First-principles data

r2SCAN+D4 predicts that (C4H4N2)(I2) (space group C2/m) has a density of 2.70 g/cm³ and a formation energy ΔEcp relative to the most competing phases of 349 meV/atom.
GGA-PBE predicts that KLaS2 (space group R-3m) has a density of 3.41 g/cm³, a formation energy ΔEcp relative to the most competing phases of -147 meV/atom and a cohesive energy per atom of 4.74 eV per atom.
r²SCAN predicts that Na2Nb4O11 (space group C2/m) has a density of 4.92 g/cm³, a formation energy ΔEcp relative to the most competing phases of 60 meV/atom and a cohesive energy per atom of 6.23 eV per atom. Experiment gives Na2Nb4O11 (C2/c) a density of 4.75 g/cm³ (directly measured density).
r2SCAN+rVV10 gives Bi2S4Zr (space group #166) a density of 6.31 g/cm³, a formation energy ΔEcp relative to the most competing phases of 223 meV/atom, a cohesive energy per atom of 4.10 eV per atom and a DOS at the Fermi level of 0.47 per eV per atom.
r²SCAN gives F7KW (space group #42) a density of 3.31 g/cm³ and a cohesive energy per atom of 4.63 eV per atom.
GGA-PBE gives AsOPrS2 (space group #14) a density of 4.27 g/cm³ and a formation energy ΔEcp relative to the most competing phases of -15 meV/atom.
r²SCAN gives Mg2Pt (space group I4/mcm) a density of 7.21 g/cm³, a cohesive energy per atom of 3.77 eV per atom and a DOS at the Fermi level of 0.234 per eV per atom.
r²SCAN gives PbFCl-type CaClH (space group #129) a density of 2.54 g/cm³, a formation energy ΔEcp relative to the most competing phases of -31 meV/atom and a cohesive energy per atom of 3.65 eV per atom. As measured, it has a density of 2.45 g/cm³ (PbClF type, 298 K).